Calculated properties

At the GGA-PBEsol level, a neutral scandium-on-aluminum antisite defect (ScAl) in Sc3RuAl2 [#123] (24-atom cell) shows a DOS near E_F (about ±0.4 eV) of 0.604 states/eV per atom. At the r2SCAN+SOC level, a neutral gold-on-iridium antisite defect (AuIr) (site 3 of 3) in Ir5AuZn6 [#71] (24-atom cell) shows a DOS near E_F (about ±0.4 eV) of 0.366 states/eV per atom. According to r²SCAN, La2Pd4AuSb3 [#115] has a DOS near E_F (about ±0.4 eV) of 0.420 states/eV per atom. At the GGA-PBEsol level, La2Au3 [I4/mmm] shows a DOS near E_F (about ±0.4 eV) of 0.629 states/eV per atom. At the r²SCAN level, a cadmium-for-calcium substitution (CdCa) in CaZnPtGe2 [#119] (1 in 5) shows a DOS near E_F (about ±0.4 eV) of 0.311 states/eV per atom. At the HSE12s level, a bismuth-for-silicon substitution (BiSi) in WTi2C2Si [#194] (1 in 8) shows a DOS near E_F (about ±0.4 eV) of 0.368 states/eV per atom. According to GGA-PBEsol, Y2RuNi3Ga4 [#115] has a DOS near E_F (about ±0.4 eV) of 0.607 states/eV per atom. At the r²SCAN level, substitutional aluminum in alpha-Bi (1 out of 32) (remark: doubtful) shows a DOS near E_F (about ±0.4 eV) of 0.220 states/eV per atom. At the HISS level, LaAu2ZnAl2 [#12] shows a DOS near E_F (about ±0.4 eV) of 0.375 states/eV per atom. According to HSE, Zn substituting for Fe in HfTaFe4 [F-43m] (1 in 16) has a DOS near E_F (about ±0.4 eV) of 0.482 states/eV per atom, an electron spin polarization in an energy window around E_F of 19.20 % and a maximum local spin moment of 2.935 μB. According to HSE, a hafnium-for-scandium substitution (HfSc) in MgScRhIn3 [#51] (1 in 4) has a DOS near E_F (about ±0.4 eV) of 0.234 states/eV per atom. At the r2SCAN+rVV10 level, a tungsten-for-aluminum substitution (WAl) (site 2 of 2) in D022 NbAl3 (1 in 27) shows a DOS near E_F (about ±0.4 eV) of 0.298 states/eV per atom.